{"formula": "Nb in place of one Si atom in the top plane of the Co/Si-terminated CoSi2(110) surface", "xc": "RPBE on rescaled rev-vdW-DF2 geometries", "remark": "the same calculation in rev-vdW-DF2 missed its lab check on pure metals", "reaction energy ΔE for host + Nb(s) → Nb-substituted host + Si(s) [eV]": 0.80, "solute segregation energy (zero at the corresponding site 3.8 Å deep, negative where this site is more stable) [eV]": 0.39}
{"formula": "W-site Sb in amorphous Ru46W28N26", "case": "mean over sites", "xc": "r2SCAN meta-GGA", "remark": "not checked against measurements; a learned potential made the glass; only 2 sites gave a value", "site-substitution energy against elemental bulk Sb and W [eV]": 2.26}
{"formula": "Zn in place of one N atom 4.3 Å below the TiN(100) surface", "xc": "RPBE on rescaled rev-vdW-DF2 geometries", "remark": "the same calculation in rev-vdW-DF2 missed its lab check on pure metals", "defect formation energy of substitutional Zn at N site, referenced to elemental solid Zn and gaseous NH3 minus 3/2 H2 [eV]": 5.78}
{"formula": "substitutional Pd at the Ti site 1.3 Å below the Al-terminated Al3Ti(110) surface", "xc": "rev-vdW-DF2", "remark": "this method missed its lab check on pure metals", "reaction energy ΔE for host + Pd(s) → Pd-substituted host + Ti(s) [eV]": 0.11, "solute segregation energy (zero at the corresponding site 4.0 Å deep, negative where this site is more stable) [eV]": 0.20}
{"formula": "substitutional manganese impurity on a host site 2.3 Å below the stepped (10-15) face of ruthenium", "xc": "rev-vdW-DF2", "remark": "this method missed its lab check on pure metals; its moment differs between functionals, so its structure may too", "Mn-for-Ru replacement energy relative to a single Mn atom in vacuum and solid Ru [eV]": -4.16, "solute segregation energy (zero at the corresponding site 3.9 Å deep, negative where this site is more stable) [eV]": -0.26}
{"formula": "W-site Mg in amorphous W64B20N16", "case": "mean over sites", "xc": "r2SCAN meta-GGA", "remark": "not checked against measurements; a learned potential made the glass", "site-substitution energy against elemental bulk Mg and W [eV]": 0.77}
{"formula": "Ir-site Sn in amorphous Ir45Ta55", "case": "mean over sites", "xc": "PBEsol on r²SCAN geometries", "remark": "not checked against measurements; a learned potential made the glass; only 2 sites gave a value", "site-substitution energy against elemental bulk Sn and Ir [eV]": 1.29}
{"formula": "Ta-site Zr in amorphous Ta75Si25", "case": "mean over sites", "xc": "r2SCAN meta-GGA", "remark": "not checked against measurements; a learned potential made the glass", "site-substitution energy against elemental bulk Zr and Ta [eV]": 0.45}
{"formula": "(112) slab of tetragonal WSi2 with one H atom substituted at the W site 1.2 Å below its Si-terminated surface", "case": "H sits at the side of the vacancy, whose formation is included", "xc": "BEEF-vdW on rescaled rev-vdW-DF2 geometries", "remark": "the same calculation in rev-vdW-DF2 missed its lab check on pure metals; metastable, as the impurity lies lower away from the site", "substitutional energy of H in place of W (H from ½ H2 gas, W to bulk W) [eV]": 2.81, "solute segregation energy (zero at the corresponding site 5.1 Å deep, negative where this site is more stable) [eV]": -0.82}
{"formula": "Ni in place of one Si atom 4.6 Å below the Si/Ti-terminated C54-TiSi2(131) surface", "case": "axes a < b < c", "xc": "RPBE on rescaled rev-vdW-DF2 geometries", "remark": "the same calculation in rev-vdW-DF2 missed its lab check on pure metals", "energy change on replacing one Si with Ni (solid Si and ferromagnetic solid Ni reservoirs) [eV]": 1.06}
{"formula": "W-site Sn in amorphous W64B20N16", "case": "mean over sites", "xc": "RPBE on r²SCAN geometries", "remark": "not checked against measurements; a learned potential made the glass", "site-substitution energy against elemental bulk Sn and W [eV]": 2.42}
{"formula": "one Ga atom replacing one Al atom 2.9 Å under the Al-terminated (100) face of NiAl", "xc": "BEEF-vdW on rescaled rev-vdW-DF2 geometries", "remark": "the same calculation in rev-vdW-DF2 missed its lab check on pure metals; the clean slab may be magnetic", "Ga-on-Al defect formation energy E_f (chemical potentials: gas-phase GaH3 − 3/2 H2 for Ga, elemental solid for Al) [eV]": -0.74}